DFT results

We ran PBEsol on Ge2SiC (P3m1) and found that its heat of formation is 0.44 eV per atom.